formula  space group  theory  remark  result
CoCu<sub>2</sub>IrNi<sub>4</sub>  No. 139  HISS  doubtful: it relaxed to a cell whose proportions differ from the given one's by over 8%  average DOS within approximately ±0.4 eV of the Fermi level 0.278 states/eV per atom; spin polarization P close to the Fermi level -20.10 %; maximum local spin moment 2.512 μ_B
Cu<sub>2</sub>GeS<sub>2</sub>Se  No. 44  r2SCAN+D3(BJ)  doubtful: it includes the strain energy of another functional's geometry  ΔH<sub>f</sub> -0.41 eV per atom
BaSrAu2P2  P-3m1  PET-OMAD-S (machine-learned potential)  without LO-TO splitting  maximum zone-center phonon frequency (no LO-TO splitting) 221 cm-1
Be3MgSeTe3  R3m  HSE06  -  CBM effective mass 0.38 m_e